{"compound": "Co3FeTb2 (01-12) surface", "space_group": "No. 166", "method": "r²SCAN", "work function [eV]": 3.25}
{"compound": "IrScLa (100) surface", "space_group": "No. 129", "method": "r2SCAN+rVV10", "work function [eV]": 2.83}
{"compound": "Pd6Te (11-20) surface", "space_group": "No. 166", "method": "r2SCAN+rVV10", "work function [eV]": 4.98}
{"compound": "Lu2Co2Al", "space_group": "Immm", "system": "(013) surface", "method": "r²SCAN", "work function [eV]": 3.56}